Computed values

According to r²SCAN+rVV10, RuO4 adsorbed on a full inhibitor layer of methanesulfonic acid (bound by MeSO3H + OH* → CH3SO3* + H2O; 3.4 per nm²) on a-SiO2 (4.1 OH/nm²) (cell footprint 1.45 nm²) (remark: one patch of a glass that a learned potential made; the slab has a lower form) has a shortest distance from the molecule's O to the surface's Si of 3.10 Å, a height of the precursor's Ru above the undisturbed layer's top heavy atom of -0.2 Å and a net Bader charge of the adsorbed molecule of -0.02 e.